TiGeSi2O8 in Immm by SevenNet-l3i5 (machine-learned potential) -> energy of formation -2.41 eV/atom
AuLiCu2 in P4/mmm by PET-OMAD-S (machine-learned potential) -> energy of formation -0.19 eV/atom